{"compound": "TiRuAl2Si2", "space_group": "F222", "method": "DFT (r2SCAN)", "modulus of rigidity [GPa]": 79, "Young's modulus [GPa]": 203}
{"compound": "Na2InIrS4", "space_group": "P4122", "method": "DFT (r2SCAN)", "ΔH_f [eV per atom]": -1.0}